Simulation summary

According to DFT-r2SCAN, As on the Se site (As_Se) (site 1 of 3) in Sn5TeSe5 (P-1, triclinic) (1 in 15) (remark: doubtful: the cells may differ in a second way, such as a distortion that only some of them made, so their differences needn't come from the stated change) has an electronic density of states near the Fermi level (within about 0.4 eV) of 0.297 states/eV per atom. At the DFT-r2SCAN level, Sr4CaAl9 (R-3m, rhombohedral) shows an electronic density of states near the Fermi level (within about 0.4 eV) of 0.412 states/eV per atom. According to r2SCAN+SOC, a neutral Na vacancy (V_Na) (site 1 of 2) in C14 Laves phase Na2Ba (36-atom cell) has an electronic density of states near the Fermi level (within about 0.4 eV) of 0.826 states/eV per atom. At the r2SCAN+SOC level, Cl on the N site (Cl_N) (4-fold site) in SrHf2N3 (C2/m, monoclinic) (1 in 15) shows an electronic density of states near the Fermi level (within about 0.4 eV) of 0.234 states/eV per atom.